{"formula": "amorphous In2O3", "case": "72 In atoms, defect-free, quenched sample 1", "xc": "LAK on r2SCAN geometries", "remark": "such values missed their lab check, which had only other elements; a learned potential made the glass", "all-site mean magnitude of C_Q (e²qQ/h) for ¹¹⁵In [MHz]": 197, "¹¹⁵In QCC C_Q (mean magnitude over the 35 atoms with an oxygen coordination number of 5) [MHz]": 212, "¹¹⁵In QCC C_Q (mean magnitude over the 35 atoms with an oxygen coordination number of 6) [MHz]": 183}